DFT results

When Ba substituting for Ca in CaF2 [Pnma] (6.25% Ba) is calculated with PBEsol, the computed maximum gap around the Fermi energy is 7.469 eV and the computed energy gap between occupied and unoccupied states is 7.469 eV. In the lab, undoped CaF2 (Fm-3m) shows a band gap of 11.92 eV.
When an iridium substitutional on silicon in reidite (ZrSiO<sub>4</sub>) [No. 88] (25% Ir-doped) is calculated with LDA, the computed maximum gap around the Fermi energy is 1.567 eV and the computed energy gap between occupied and unoccupied states is 0.000 eV. Experimentally, undoped ZrSiO4 (body-centred tetragonal, I41/amd) has a band gap of 6.5 eV (approximate experimental value).